Within DFT-PBEsol, Cr2CN [No. 123] (remark: not the ground state) is found to have a mean atomic volume of 8.4 Å^3/atom.
Within SevenNet-l3i5 (machine-learned potential), SnGeTe2 [No. 10] (P4/mmm order) is found to have an energy per atom referenced to the P2/m atomic arrangement of 8.028 meV per atom.